* Tl4MnPbF12 (space group R-3m), at 6 GPa: HSE06 calculated band gap 2.6 eV
* intermetallic V2Pt3Zn (space group P4/mmm): HSE06 calculated band gap 0.0 eV